According to DD-RSH-CAM, a Li-for-B substitution in Al₇BN₈ (Cm) (ordered phase of the alloy) has a charge-state transition level (2−/1−) referenced to the VBM of 2.01 eV and a charge-state transition level (2−/1−) under the CBM of 3.88 eV.

At the DD-r²SCAN level, Au on Si's site in zinc-blende SiGe (F-43m) (an ordered alloy, net spin 2 μB at charge +1 and 1 μB at charge 0) (remark: the spin is unsure) shows a charge-state transition level (0/1+) referenced to the VBM of 0.19 eV and a donor ionization energy (0/1+) of 0.91 eV.